Computed values

WNbS3Se, neutral point defect V_W in a sheet, pure-element reservoirs, 36-atom supercell by LDA (remark: doubtful: it includes the strain energy of another functional's geometry) -> E_f 5.45 eV
Al3PAs2 (Imm2), neutral point defect V_Al (next to 3 As and 1 P), pure-element reservoirs, 54-atom supercell by SevenNet-l3i5+D3(BJ) (machine-learned potential) -> E_f 2.41 eV